Simulation summary

According to DFT (PBE), ordered Hf$_{0.5}$Ti$_{0.5}$O$_{2}$ (No. 4) (+1% [100] uniaxial strain) has a longest distance from Ti to its first shell of neighbours of 2.259 Å and a mean transverse strain of -0.237 %.